According to HSE06, a neutral vacancy on the Rh sublattice (VRh) (14-fold site) in YRh4Ga2Al (#166) (32-atom host supercell, chemical potentials taken from the elemental phases) (remark: doubtful: it includes the strain energy of another functional's geometry) has a defect formation energy of 2.70 eV. At the r2SCAN+SOC level, a neutral Al-on-Sb antisite (AlSb) (next to 1 Al and 3 In) in InAl2PSb2 (#156) (54-atom host supercell, chemical potentials taken from the elemental phases) (remark: doubtful: it includes the strain energy of another functional's geometry) shows a defect formation energy of 1.37 eV. According to rVV10, a neutral vacancy on the Sn sublattice (VSn) (site 3 of 4) in Sn4PtS9Se (#156) (45-atom host supercell, chemical potentials taken from the elemental phases) has a defect formation energy of 2.81 eV. According to r2SCAN, a neutral vacancy on the O sublattice (VO) (site 1 of 7) in Na2Ti6O13 (#12) (42-atom host supercell, chemical potentials taken from the elemental phases) (remark: doubtful) has a defect formation energy of 6.06 eV. According to SG4, a neutral vacancy on the Pb sublattice (VPb) (next to 4 S and 2 Se) in Pb3Sn2SSe4 (#139) (30-atom host supercell, chemical potentials taken from the elemental phases) (remark: doubtful) has a defect formation energy of 1.55 eV. At the r2SCAN level, a neutral Zn-on-Mg antisite (site 1 of 2) in Mg2Cd3Zn3O8 (Pm) (32-atom cell, from the pure elements) shows a defect formation energy of 2.46 eV. At the PET-OMat-S (machine-learned potential) level, a neutral Ti-on-Pd antisite (TiPd) in TiPdGe (#187) (36-atom host supercell, chemical potentials taken from the elemental phases) shows a defect formation energy of 1.04 eV. At the PBEsol level, a neutral vacancy on the Ge sublattice (VGe) (site 2 of 3) in Ge3Si (#26) (32-atom supercell, Ge-rich conditions) (remark: doubtful: a label or description may not fit the structure that was computed) shows a defect formation energy of 2.43 eV. According to HSE06, a neutral Ir vacancy in Zr4IrPt (P4/mcc) (24-atom cell, from the pure elements) (remark: doubtful: it includes the strain energy of another functional's geometry) has a defect formation energy of 3.87 eV. At the PET-OMAD-S (machine-learned potential) level, a neutral Pd-on-Pt antisite (PdPt) (site 1 of 4) in Pt9Pd2Au (#123) (24-atom host supercell, chemical potentials taken from the elemental phases) shows a defect formation energy of -0.23 eV. According to PET-OMat-S (machine-learned potential), a neutral Ti-on-Al antisite (next to 9 Al and 3 Ti) in TiAgAl3 (R3m) (35-atom cell, from the pure elements) has a defect formation energy of -0.48 eV. According to r2SCAN, a neutral Zr vacancy (site 2 of 2) in Zr3Pd12In (P4/mmm) (32-atom cell, from the pure elements) has a defect formation energy of 4.99 eV.